Relaxed structures from a DFT study of these cases:
- a 2-atom Mn cluster on bare TiC(100)
- a single Mn adatom on bare TiC(100)
- a 3-atom Mn cluster on bare TiC(100)
- a 4-atom Mn cluster on bare TiC(100)
- a 5-atom Mn cluster on bare TiC(100)
- a 6-atom Mn cluster on bare TiC(100)

They can include metastable forms and reference structures, such as a clean host or a free molecule. Learned potentials proposed many of the starting structures, and made any amorphous part.

A slab (C52Mn4Ti52, net moment 1.5 μB), relaxed in r2SCAN+rVV10 with the first 52 atoms held:
108
Lattice="11.0156 0 0 0 11.0156 0 0 0 25" pbc="T T F"
C 0 0 2
Ti 2.118 0.424 2
C 4.237 0.847 2
Ti 6.355 1.271 2
C 8.474 1.695 2
Ti 10.592 2.118 2
C 1.695 2.542 2
Ti 3.813 2.966 2
C 5.932 3.389 2
Ti 8.05 3.813 2
C 10.168 4.237 2
Ti 1.271 4.66 2
C 3.389 5.084 2
Ti 5.508 5.508 2
C 7.626 5.932 2
Ti 9.745 6.355 2
C 0.847 6.779 2
Ti 2.966 7.202 2
C 5.084 7.626 2
Ti 7.202 8.05 2
C 9.321 8.474 2
Ti 0.424 8.897 2
C 2.542 9.321 2
Ti 4.66 9.745 2
C 6.779 10.168 2
Ti 8.897 10.592 2
Ti 0 0 4.16
C 2.118 0.424 4.16
Ti 4.237 0.847 4.16
C 6.355 1.271 4.16
Ti 8.474 1.695 4.16
C 10.592 2.118 4.16
Ti 1.695 2.542 4.16
C 3.813 2.966 4.16
Ti 5.932 3.389 4.16
C 8.05 3.813 4.16
Ti 10.168 4.237 4.16
C 1.271 4.66 4.16
Ti 3.389 5.084 4.16
C 5.508 5.508 4.16
Ti 7.626 5.932 4.16
C 9.745 6.355 4.16
Ti 0.847 6.779 4.16
C 2.966 7.202 4.16
Ti 5.084 7.626 4.16
C 7.202 8.05 4.16
Ti 9.321 8.474 4.16
C 0.424 8.897 4.16
Ti 2.542 9.321 4.16
C 4.66 9.745 4.16
Ti 6.779 10.168 4.16
C 8.897 10.592 4.16
Ti 2.12 0.419 6.287
C 4.235 0.846 6.321
Ti 6.343 1.268 6.292
C 8.474 1.695 6.314
Ti 10.605 2.122 6.292
C 1.696 2.544 6.321
Ti 3.812 2.97 6.287
C 5.933 3.393 6.336
Ti 8.047 3.825 6.295
C 10.166 4.241 6.337
Ti 1.276 4.668 6.289
C 3.386 5.086 6.317
Ti 5.505 5.512 6.294
C 7.627 5.928 6.335
Ti 9.745 6.357 6.297
C 0.848 6.782 6.318
Ti 2.966 7.202 6.29
C 5.083 7.623 6.318
Ti 7.202 8.048 6.297
C 9.32 8.477 6.335
Ti 0.426 8.893 6.295
C 2.545 9.319 6.317
Ti 4.656 9.737 6.289
C 6.781 10.164 6.338
Ti 8.9 10.58 6.295
C 11.014 11.012 6.336
Ti 8.473 1.695 8.331
Ti 4.2 0.835 8.382
Ti 1.732 2.555 8.382
Ti 5.878 3.429 8.41
Ti 10.206 4.293 8.412
Ti 3.382 5.098 8.393
Ti 7.617 5.957 8.411
Ti 0.859 6.789 8.395
Ti 5.072 7.615 8.395
Ti 9.33 8.448 8.412
Ti 2.55 9.307 8.393
Ti 6.741 10.112 8.412
Ti 0.053 10.976 8.41
C 2.128 0.414 8.499
C 6.313 1.262 8.527
C 10.634 2.128 8.527
C 3.804 2.976 8.499
C 1.277 4.677 8.503
C 5.494 5.514 8.502
C 9.752 6.369 8.506
C 2.966 7.202 8.498
C 7.195 8.036 8.505
C 0.438 8.891 8.502
C 4.654 9.728 8.503
C 8.044 3.838 8.627
C 8.903 10.567 8.627
Mn 8.769 0.227 10.53
Mn 6.447 1.286 10.481
Mn 10.5 2.103 10.481
Mn 8.177 3.162 10.53

A slab (C52Mn4Ti52, net moment 1.5 μB), relaxed in r2SCAN+rVV10 with the first 52 atoms held:
108
Lattice="11.0156 0 0 0 11.0156 0 0 0 25" pbc="T T F"
C 0 0 2
Ti 2.118 0.424 2
C 4.237 0.847 2
Ti 6.355 1.271 2
C 8.474 1.695 2
Ti 10.592 2.118 2
C 1.695 2.542 2
Ti 3.813 2.966 2
C 5.932 3.389 2
Ti 8.05 3.813 2
C 10.168 4.237 2
Ti 1.271 4.66 2
C 3.389 5.084 2
Ti 5.508 5.508 2
C 7.626 5.932 2
Ti 9.745 6.355 2
C 0.847 6.779 2
Ti 2.966 7.202 2
C 5.084 7.626 2
Ti 7.202 8.05 2
C 9.321 8.474 2
Ti 0.424 8.897 2
C 2.542 9.321 2
Ti 4.66 9.745 2
C 6.779 10.168 2
Ti 8.897 10.592 2
Ti 0 0 4.16
C 2.118 0.424 4.16
Ti 4.237 0.847 4.16
C 6.355 1.271 4.16
Ti 8.474 1.695 4.16
C 10.592 2.118 4.16
Ti 1.695 2.542 4.16
C 3.813 2.966 4.16
Ti 5.932 3.389 4.16
C 8.05 3.813 4.16
Ti 10.168 4.237 4.16
C 1.271 4.66 4.16
Ti 3.389 5.084 4.16
C 5.508 5.508 4.16
Ti 7.626 5.932 4.16
C 9.745 6.355 4.16
Ti 0.847 6.779 4.16
C 2.966 7.202 4.16
Ti 5.084 7.626 4.16
C 7.202 8.05 4.16
Ti 9.321 8.474 4.16
C 0.424 8.897 4.16
Ti 2.542 9.321 4.16
C 4.66 9.745 4.16
Ti 6.779 10.168 4.16
C 8.897 10.592 4.16
Ti 2.119 0.419 6.286
C 4.236 0.845 6.321
Ti 6.343 1.267 6.292
C 8.473 1.694 6.315
Ti 10.604 2.122 6.292
C 1.696 2.544 6.321
Ti 3.812 2.97 6.287
C 5.933 3.393 6.337
Ti 8.047 3.825 6.295
C 10.166 4.241 6.338
Ti 1.275 4.668 6.289
C 3.387 5.087 6.317
Ti 5.505 5.512 6.294
C 7.627 5.928 6.335
Ti 9.745 6.357 6.296
C 0.848 6.782 6.319
Ti 2.966 7.202 6.289
C 5.083 7.623 6.318
Ti 7.202 8.048 6.296
C 9.32 8.477 6.335
Ti 0.426 8.893 6.294
C 2.545 9.318 6.317
Ti 4.656 9.736 6.289
C 6.781 10.164 6.338
Ti 8.9 10.58 6.294
C 11.014 11.012 6.337
Ti 8.473 1.695 8.331
Ti 4.2 0.835 8.382
Ti 1.732 2.554 8.382
Ti 5.878 3.429 8.41
Ti 10.205 4.293 8.411
Ti 3.381 5.098 8.393
Ti 7.617 5.957 8.411
Ti 0.859 6.789 8.395
Ti 5.072 7.615 8.395
Ti 9.33 8.448 8.411
Ti 2.55 9.307 8.392
Ti 6.741 10.11 8.411
Ti 0.054 10.975 8.41
C 2.128 0.413 8.498
C 6.313 1.261 8.528
C 10.634 2.127 8.529
C 3.803 2.975 8.499
C 1.278 4.676 8.502
C 5.494 5.514 8.502
C 9.752 6.369 8.505
C 2.965 7.202 8.498
C 7.195 8.037 8.505
C 0.438 8.892 8.501
C 4.654 9.728 8.502
C 8.044 3.838 8.625
C 8.903 10.567 8.628
Mn 8.772 0.229 10.53
Mn 6.447 1.286 10.481
Mn 10.499 2.109 10.481
Mn 8.174 3.162 10.528

A slab (C52Mn4Ti52, net moment 0.7 μB), relaxed in r2SCAN+rVV10 with the first 52 atoms held:
108
Lattice="11.0156 0 0 0 11.0156 0 0 0 25" pbc="T T F"
C 0 0 2
Ti 2.118 0.424 2
C 4.237 0.847 2
Ti 6.355 1.271 2
C 8.474 1.695 2
Ti 10.592 2.118 2
C 1.695 2.542 2
Ti 3.813 2.966 2
C 5.932 3.389 2
Ti 8.05 3.813 2
C 10.168 4.237 2
Ti 1.271 4.66 2
C 3.389 5.084 2
Ti 5.508 5.508 2
C 7.626 5.932 2
Ti 9.745 6.355 2
C 0.847 6.779 2
Ti 2.966 7.202 2
C 5.084 7.626 2
Ti 7.202 8.05 2
C 9.321 8.474 2
Ti 0.424 8.897 2
C 2.542 9.321 2
Ti 4.66 9.745 2
C 6.779 10.168 2
Ti 8.897 10.592 2
Ti 0 0 4.16
C 2.118 0.424 4.16
Ti 4.237 0.847 4.16
C 6.355 1.271 4.16
Ti 8.474 1.695 4.16
C 10.592 2.118 4.16
Ti 1.695 2.542 4.16
C 3.813 2.966 4.16
Ti 5.932 3.389 4.16
C 8.05 3.813 4.16
Ti 10.168 4.237 4.16
C 1.271 4.66 4.16
Ti 3.389 5.084 4.16
C 5.508 5.508 4.16
Ti 7.626 5.932 4.16
C 9.745 6.355 4.16
Ti 0.847 6.779 4.16
C 2.966 7.202 4.16
Ti 5.084 7.626 4.16
C 7.202 8.05 4.16
Ti 9.321 8.474 4.16
C 0.424 8.897 4.16
Ti 2.542 9.321 4.16
C 4.66 9.745 4.16
Ti 6.779 10.168 4.16
C 8.897 10.592 4.16
C 0.006 0 6.334
Ti 2.11 0.421 6.283
C 4.237 0.846 6.323
Ti 6.366 1.273 6.292
C 8.471 1.692 6.332
Ti 10.589 2.117 6.295
C 1.692 2.538 6.338
Ti 3.813 2.974 6.303
C 5.934 3.388 6.339
Ti 8.052 3.816 6.296
C 10.165 4.238 6.319
Ti 1.264 4.668 6.29
C 3.388 5.087 6.324
Ti 5.51 5.512 6.292
C 7.628 5.934 6.319
Ti 9.743 6.356 6.29
C 0.846 6.777 6.317
Ti 2.965 7.2 6.286
C 5.085 7.627 6.319
Ti 7.207 8.045 6.289
C 9.322 8.472 6.318
Ti 0.421 8.895 6.295
C 2.54 9.323 6.328
Ti 4.665 9.733 6.282
C 6.783 10.168 6.327
Ti 8.899 10.589 6.294
Ti 4.252 0.803 8.347
Ti 8.497 1.696 8.407
Ti 1.64 2.576 8.399
Ti 5.967 3.436 8.413
Ti 10.158 4.247 8.395
Ti 3.38 5.127 8.391
Ti 7.635 5.942 8.396
Ti 0.837 6.777 8.394
Ti 5.091 7.62 8.395
Ti 9.326 8.465 8.394
Ti 2.537 9.273 8.387
Ti 6.803 10.127 8.39
Ti 10.993 11 8.41
C 10.581 2.124 8.502
C 3.806 3.004 8.531
C 8.054 3.823 8.499
C 1.257 4.668 8.502
C 5.515 5.521 8.505
C 9.742 6.356 8.501
C 2.963 7.203 8.498
C 7.207 8.048 8.499
C 0.419 8.882 8.5
C 4.662 9.734 8.518
C 8.91 10.58 8.506
C 2.1 0.4 8.622
C 6.384 1.258 8.583
Mn 3.749 2.811 10.45
Mn 2.637 0.532 10.55
Mn 5.912 1.144 10.535
Mn 4.494 1.785 12.607

A slab (C52Mn4Ti52, net moment 0.8 μB), relaxed in RPBE with the first 52 atoms held:
108
Lattice="11.0156 0 0 0 11.0156 0 0 0 25" pbc="T T F"
C 0 0 2
Ti 2.118 0.424 2
C 4.237 0.847 2
Ti 6.355 1.271 2
C 8.474 1.695 2
Ti 10.592 2.118 2
C 1.695 2.542 2
Ti 3.813 2.966 2
C 5.932 3.389 2
Ti 8.05 3.813 2
C 10.168 4.237 2
Ti 1.271 4.66 2
C 3.389 5.084 2
Ti 5.508 5.508 2
C 7.626 5.932 2
Ti 9.745 6.355 2
C 0.847 6.779 2
Ti 2.966 7.202 2
C 5.084 7.626 2
Ti 7.202 8.05 2
C 9.321 8.474 2
Ti 0.424 8.897 2
C 2.542 9.321 2
Ti 4.66 9.745 2
C 6.779 10.168 2
Ti 8.897 10.592 2
Ti 0 0 4.16
C 2.118 0.424 4.16
Ti 4.237 0.847 4.16
C 6.355 1.271 4.16
Ti 8.474 1.695 4.16
C 10.592 2.118 4.16
Ti 1.695 2.542 4.16
C 3.813 2.966 4.16
Ti 5.932 3.389 4.16
C 8.05 3.813 4.16
Ti 10.168 4.237 4.16
C 1.271 4.66 4.16
Ti 3.389 5.084 4.16
C 5.508 5.508 4.16
Ti 7.626 5.932 4.16
C 9.745 6.355 4.16
Ti 0.847 6.779 4.16
C 2.966 7.202 4.16
Ti 5.084 7.626 4.16
C 7.202 8.05 4.16
Ti 9.321 8.474 4.16
C 0.424 8.897 4.16
Ti 2.542 9.321 4.16
C 4.66 9.745 4.16
Ti 6.779 10.168 4.16
C 8.897 10.592 4.16
Ti 2.12 0.42 6.314
Ti 6.341 1.268 6.319
C 8.474 1.695 6.34
Ti 10.606 2.122 6.319
Ti 3.811 2.969 6.314
Ti 8.047 3.826 6.322
Ti 1.276 4.666 6.315
C 3.386 5.086 6.343
Ti 5.503 5.512 6.317
Ti 9.747 6.357 6.318
C 0.849 6.783 6.344
Ti 2.966 7.202 6.312
C 5.082 7.622 6.345
Ti 7.2 8.048 6.318
Ti 0.428 8.893 6.317
C 2.545 9.319 6.343
Ti 4.656 9.739 6.315
Ti 8.9 10.579 6.322
C 4.237 0.846 6.355
C 1.695 2.544 6.354
C 5.929 3.391 6.367
C 10.168 4.241 6.368
C 7.626 5.93 6.36
C 9.322 8.475 6.36
C 6.779 10.164 6.368
C 0.002 11.014 6.367
Ti 4.197 0.833 8.447
Ti 8.474 1.694 8.37
Ti 1.735 2.556 8.446
Ti 3.379 5.1 8.442
Ti 0.863 6.79 8.444
Ti 5.069 7.615 8.444
Ti 2.552 9.305 8.442
Ti 5.866 3.437 8.469
Ti 10.213 4.304 8.469
Ti 7.614 5.965 8.457
Ti 9.333 8.44 8.457
Ti 6.734 10.101 8.469
Ti 0.065 10.968 8.468
C 2.131 0.414 8.575
C 6.316 1.262 8.632
C 10.631 2.127 8.632
C 3.8 2.976 8.575
C 1.278 4.678 8.574
C 5.493 5.514 8.575
C 9.753 6.369 8.577
C 2.966 7.203 8.569
C 7.194 8.036 8.578
C 0.438 8.891 8.575
C 4.653 9.727 8.574
C 8.044 3.841 8.682
C 8.903 10.564 8.682
Mn 8.79 0.124 10.531
Mn 6.696 1.337 10.498
Mn 10.251 2.053 10.499
Mn 8.157 3.263 10.53

A slab (C52Mn4Ti52), relaxed in PBEsol with the first 52 atoms held:
108
Lattice="11.0156 0 0 0 11.0156 0 0 0 25" pbc="T T F"
C 0 0 2
Ti 2.118 0.424 2
C 4.237 0.847 2
Ti 6.355 1.271 2
C 8.474 1.695 2
Ti 10.592 2.118 2
C 1.695 2.542 2
Ti 3.813 2.966 2
C 5.932 3.389 2
Ti 8.05 3.813 2
C 10.168 4.237 2
Ti 1.271 4.66 2
C 3.389 5.084 2
Ti 5.508 5.508 2
C 7.626 5.932 2
Ti 9.745 6.355 2
C 0.847 6.779 2
Ti 2.966 7.202 2
C 5.084 7.626 2
Ti 7.202 8.05 2
C 9.321 8.474 2
Ti 0.424 8.897 2
C 2.542 9.321 2
Ti 4.66 9.745 2
C 6.779 10.168 2
Ti 8.897 10.592 2
Ti 0 0 4.16
C 2.118 0.424 4.16
Ti 4.237 0.847 4.16
C 6.355 1.271 4.16
Ti 8.474 1.695 4.16
C 10.592 2.118 4.16
Ti 1.695 2.542 4.16
C 3.813 2.966 4.16
Ti 5.932 3.389 4.16
C 8.05 3.813 4.16
Ti 10.168 4.237 4.16
C 1.271 4.66 4.16
Ti 3.389 5.084 4.16
C 5.508 5.508 4.16
Ti 7.626 5.932 4.16
C 9.745 6.355 4.16
Ti 0.847 6.779 4.16
C 2.966 7.202 4.16
Ti 5.084 7.626 4.16
C 7.202 8.05 4.16
Ti 9.321 8.474 4.16
C 0.424 8.897 4.16
Ti 2.542 9.321 4.16
C 4.66 9.745 4.16
Ti 6.779 10.168 4.16
C 8.897 10.592 4.16
Ti 2.121 0.42 6.269
C 4.236 0.846 6.304
Ti 6.341 1.268 6.275
C 8.474 1.695 6.255
Ti 10.606 2.122 6.275
C 1.696 2.544 6.305
Ti 3.811 2.969 6.269
C 5.927 3.392 6.312
Ti 8.046 3.827 6.275
C 10.17 4.242 6.313
Ti 1.277 4.666 6.269
C 3.386 5.086 6.293
Ti 5.503 5.513 6.269
C 7.625 5.932 6.305
Ti 9.748 6.358 6.27
C 0.85 6.782 6.293
Ti 2.966 7.202 6.267
C 5.082 7.623 6.293
Ti 7.199 8.048 6.27
C 9.322 8.473 6.305
Ti 0.429 8.892 6.27
C 2.546 9.319 6.293
Ti 4.655 9.739 6.269
C 6.777 10.163 6.313
Ti 8.901 10.578 6.275
C 0.005 11.013 6.313
Ti 8.473 1.695 8.248
Ti 3.379 5.1 8.35
Ti 0.863 6.789 8.35
Ti 5.068 7.616 8.35
Ti 2.552 9.305 8.35
Ti 4.197 0.833 8.358
Ti 1.734 2.556 8.358
Ti 5.863 3.437 8.373
Ti 10.216 4.306 8.373
Ti 7.612 5.971 8.358
Ti 9.335 8.434 8.358
Ti 6.731 10.099 8.373
Ti 0.069 10.968 8.373
C 2.131 0.416 8.47
C 6.325 1.265 8.54
C 10.622 2.125 8.54
C 3.8 2.973 8.47
C 8.043 3.844 8.541
C 1.276 4.674 8.47
C 5.494 5.513 8.47
C 9.752 6.368 8.471
C 2.966 7.202 8.462
C 7.195 8.037 8.471
C 0.438 8.892 8.47
C 4.655 9.731 8.47
C 8.904 10.561 8.542
Mn 8.787 0.138 10.308
Mn 6.911 1.381 10.306
Mn 10.036 2.008 10.306
Mn 8.161 3.252 10.308

A slab (C52Mn4Ti52, net moment 1.1 μB), relaxed in RPBE with the first 52 atoms held:
108
Lattice="11.0156 0 0 0 11.0156 0 0 0 25" pbc="T T F"
C 0 0 2
Ti 2.118 0.424 2
C 4.237 0.847 2
Ti 6.355 1.271 2
C 8.474 1.695 2
Ti 10.592 2.118 2
C 1.695 2.542 2
Ti 3.813 2.966 2
C 5.932 3.389 2
Ti 8.05 3.813 2
C 10.168 4.237 2
Ti 1.271 4.66 2
C 3.389 5.084 2
Ti 5.508 5.508 2
C 7.626 5.932 2
Ti 9.745 6.355 2
C 0.847 6.779 2
Ti 2.966 7.202 2
C 5.084 7.626 2
Ti 7.202 8.05 2
C 9.321 8.474 2
Ti 0.424 8.897 2
C 2.542 9.321 2
Ti 4.66 9.745 2
C 6.779 10.168 2
Ti 8.897 10.592 2
Ti 0 0 4.16
C 2.118 0.424 4.16
Ti 4.237 0.847 4.16
C 6.355 1.271 4.16
Ti 8.474 1.695 4.16
C 10.592 2.118 4.16
Ti 1.695 2.542 4.16
C 3.813 2.966 4.16
Ti 5.932 3.389 4.16
C 8.05 3.813 4.16
Ti 10.168 4.237 4.16
C 1.271 4.66 4.16
Ti 3.389 5.084 4.16
C 5.508 5.508 4.16
Ti 7.626 5.932 4.16
C 9.745 6.355 4.16
Ti 0.847 6.779 4.16
C 2.966 7.202 4.16
Ti 5.084 7.626 4.16
C 7.202 8.05 4.16
Ti 9.321 8.474 4.16
C 0.424 8.897 4.16
Ti 2.542 9.321 4.16
C 4.66 9.745 4.16
Ti 6.779 10.168 4.16
C 8.897 10.592 4.16
Ti 2.11 0.422 6.31
C 4.237 0.845 6.347
Ti 6.365 1.273 6.318
Ti 10.59 2.118 6.323
Ti 3.811 2.972 6.332
Ti 8.051 3.816 6.322
C 10.164 4.238 6.347
Ti 1.265 4.667 6.318
Ti 5.51 5.51 6.319
C 7.627 5.934 6.345
Ti 9.743 6.356 6.315
C 0.845 6.777 6.344
Ti 2.965 7.2 6.313
C 5.085 7.626 6.346
Ti 7.206 8.045 6.316
C 9.322 8.472 6.345
Ti 0.422 8.896 6.322
Ti 4.664 9.733 6.309
Ti 8.897 10.59 6.321
C 0.005 0 6.364
C 8.471 1.692 6.361
C 1.692 2.539 6.369
C 5.933 3.388 6.368
C 3.388 5.086 6.354
C 2.54 9.323 6.358
C 6.784 10.169 6.356
Ti 4.257 0.792 8.402
Ti 10.155 4.25 8.445
Ti 3.378 5.129 8.448
Ti 7.635 5.943 8.446
Ti 0.835 6.777 8.443
Ti 5.092 7.617 8.444
Ti 9.324 8.464 8.444
Ti 2.536 9.266 8.447
Ti 6.804 10.124 8.45
Ti 8.497 1.696 8.462
Ti 1.63 2.584 8.469
Ti 5.971 3.438 8.472
Ti 10.985 10.999 8.466
C 10.576 2.127 8.576
C 3.812 2.999 8.608
C 8.052 3.823 8.57
C 1.253 4.671 8.57
C 5.513 5.52 8.577
C 9.741 6.356 8.573
C 2.963 7.201 8.572
C 7.208 8.046 8.57
C 0.419 8.881 8.572
C 4.668 9.727 8.586
C 8.912 10.579 8.577
C 2.099 0.401 8.717
C 6.383 1.258 8.67
Mn 3.725 2.689 10.468
Mn 2.605 0.594 10.588
Mn 5.844 1.157 10.585
Mn 4.443 1.746 12.613

A slab (C52Mn4Ti52, net moment 1.8 μB), relaxed in PBEsol with the first 52 atoms held:
108
Lattice="11.0156 0 0 0 11.0156 0 0 0 25" pbc="T T F"
C 0 0 2
Ti 2.118 0.424 2
C 4.237 0.847 2
Ti 6.355 1.271 2
C 8.474 1.695 2
Ti 10.592 2.118 2
C 1.695 2.542 2
Ti 3.813 2.966 2
C 5.932 3.389 2
Ti 8.05 3.813 2
C 10.168 4.237 2
Ti 1.271 4.66 2
C 3.389 5.084 2
Ti 5.508 5.508 2
C 7.626 5.932 2
Ti 9.745 6.355 2
C 0.847 6.779 2
Ti 2.966 7.202 2
C 5.084 7.626 2
Ti 7.202 8.05 2
C 9.321 8.474 2
Ti 0.424 8.897 2
C 2.542 9.321 2
Ti 4.66 9.745 2
C 6.779 10.168 2
Ti 8.897 10.592 2
Ti 0 0 4.16
C 2.118 0.424 4.16
Ti 4.237 0.847 4.16
C 6.355 1.271 4.16
Ti 8.474 1.695 4.16
C 10.592 2.118 4.16
Ti 1.695 2.542 4.16
C 3.813 2.966 4.16
Ti 5.932 3.389 4.16
C 8.05 3.813 4.16
Ti 10.168 4.237 4.16
C 1.271 4.66 4.16
Ti 3.389 5.084 4.16
C 5.508 5.508 4.16
Ti 7.626 5.932 4.16
C 9.745 6.355 4.16
Ti 0.847 6.779 4.16
C 2.966 7.202 4.16
Ti 5.084 7.626 4.16
C 7.202 8.05 4.16
Ti 9.321 8.474 4.16
C 0.424 8.897 4.16
Ti 2.542 9.321 4.16
C 4.66 9.745 4.16
Ti 6.779 10.168 4.16
C 8.897 10.592 4.16
C 0.004 0.001 6.309
Ti 2.111 0.425 6.275
C 4.239 0.842 6.285
Ti 6.364 1.272 6.273
C 8.473 1.694 6.306
Ti 10.589 2.12 6.273
C 1.69 2.542 6.31
Ti 3.811 2.97 6.281
C 5.933 3.39 6.31
Ti 8.052 3.816 6.273
C 10.163 4.239 6.294
Ti 1.265 4.667 6.271
C 3.387 5.087 6.301
Ti 5.509 5.512 6.27
C 7.627 5.934 6.292
Ti 9.743 6.357 6.268
C 0.844 6.778 6.291
Ti 2.964 7.201 6.266
C 5.085 7.624 6.292
Ti 7.207 8.044 6.267
C 9.322 8.472 6.292
Ti 0.422 8.895 6.274
C 2.539 9.319 6.305
Ti 4.664 9.73 6.262
C 6.785 10.166 6.301
Ti 8.897 10.59 6.272
Ti 4.265 0.761 8.313
Ti 10.154 4.254 8.35
Ti 0.833 6.778 8.349
Ti 5.093 7.617 8.349
Ti 9.324 8.464 8.348
Ti 8.499 1.699 8.367
Ti 1.624 2.592 8.378
Ti 5.968 3.449 8.372
Ti 3.377 5.133 8.354
Ti 7.634 5.945 8.351
Ti 2.537 9.264 8.355
Ti 6.805 10.12 8.352
Ti 10.981 11 8.364
C 6.385 1.247 8.531
C 10.577 2.129 8.472
C 3.813 3.006 8.491
C 8.046 3.825 8.466
C 1.249 4.676 8.46
C 5.513 5.522 8.466
C 9.742 6.359 8.462
C 2.963 7.199 8.463
C 7.208 8.046 8.461
C 0.418 8.885 8.466
C 4.671 9.719 8.471
C 8.911 10.581 8.466
C 2.101 0.398 8.558
Mn 3.778 2.517 10.246
Mn 2.518 0.736 10.357
Mn 5.898 1.358 10.38
Mn 4.384 1.603 12.277

A slab (C52Mn5Ti52, net moment 3 μB), relaxed in r2SCAN+rVV10 with the first 52 atoms held:
109
Lattice="11.0156 0 0 0 11.0156 0 0 0 25" pbc="T T F"
C 0 0 2
Ti 2.118 0.424 2
C 4.237 0.847 2
Ti 6.355 1.271 2
C 8.474 1.695 2
Ti 10.592 2.118 2
C 1.695 2.542 2
Ti 3.813 2.966 2
C 5.932 3.389 2
Ti 8.05 3.813 2
C 10.168 4.237 2
Ti 1.271 4.66 2
C 3.389 5.084 2
Ti 5.508 5.508 2
C 7.626 5.932 2
Ti 9.745 6.355 2
C 0.847 6.779 2
Ti 2.966 7.202 2
C 5.084 7.626 2
Ti 7.202 8.05 2
C 9.321 8.474 2
Ti 0.424 8.897 2
C 2.542 9.321 2
Ti 4.66 9.745 2
C 6.779 10.168 2
Ti 8.897 10.592 2
Ti 0 0 4.16
C 2.118 0.424 4.16
Ti 4.237 0.847 4.16
C 6.355 1.271 4.16
Ti 8.474 1.695 4.16
C 10.592 2.118 4.16
Ti 1.695 2.542 4.16
C 3.813 2.966 4.16
Ti 5.932 3.389 4.16
C 8.05 3.813 4.16
Ti 10.168 4.237 4.16
C 1.271 4.66 4.16
Ti 3.389 5.084 4.16
C 5.508 5.508 4.16
Ti 7.626 5.932 4.16
C 9.745 6.355 4.16
Ti 0.847 6.779 4.16
C 2.966 7.202 4.16
Ti 5.084 7.626 4.16
C 7.202 8.05 4.16
Ti 9.321 8.474 4.16
C 0.424 8.897 4.16
Ti 2.542 9.321 4.16
C 4.66 9.745 4.16
Ti 6.779 10.168 4.16
C 8.897 10.592 4.16
C 0.003 0.006 6.331
Ti 2.118 0.428 6.292
C 4.237 0.85 6.336
Ti 6.345 1.281 6.287
C 8.472 1.703 6.324
Ti 10.595 2.124 6.281
C 1.686 2.543 6.33
Ti 3.811 2.972 6.291
C 5.928 3.388 6.333
Ti 8.048 3.819 6.289
C 10.17 4.235 6.327
Ti 1.271 4.66 6.293
C 3.388 5.081 6.318
Ti 5.506 5.506 6.294
C 7.625 5.936 6.334
Ti 9.747 6.357 6.29
C 0.851 6.78 6.316
Ti 2.964 7.196 6.289
C 5.087 7.624 6.339
Ti 7.205 8.039 6.291
C 9.323 8.465 6.331
Ti 0.43 8.889 6.283
C 2.544 9.319 6.323
Ti 4.651 9.74 6.287
C 6.776 10.167 6.311
Ti 8.909 10.594 6.297
Ti 6.783 10.17 8.326
Ti 4.194 0.886 8.401
Ti 8.453 1.749 8.375
Ti 1.706 2.56 8.402
Ti 5.914 3.422 8.405
Ti 10.175 4.275 8.39
Ti 3.38 5.08 8.392
Ti 7.631 5.91 8.407
Ti 0.861 6.769 8.389
Ti 5.047 7.576 8.407
Ti 9.378 8.432 8.401
Ti 2.519 9.306 8.388
Ti 0.049 10.991 8.393
C 2.119 0.427 8.499
C 3.8 2.973 8.51
C 8.049 3.835 8.511
C 1.277 4.671 8.502
C 5.498 5.499 8.507
C 9.761 6.345 8.503
C 2.963 7.189 8.503
C 0.438 8.889 8.502
C 8.919 10.579 8.469
C 6.349 1.295 8.604
C 10.609 2.144 8.636
C 7.209 8.026 8.634
C 4.628 9.737 8.559
Mn 8.862 10.577 10.409
Mn 6.683 0.77 10.541
Mn 7.139 8.67 10.522
Mn 4.86 9.855 10.516
Mn 10.031 1.868 10.559
